According to r²SCAN+rVV10, wurtzite silicon carbide (wurtzite starting geometry) (remark: doubtful: it includes the strain energy of another functional's geometry) has a total energy with respect to the P3m1 structure of 4.06 meV/atom.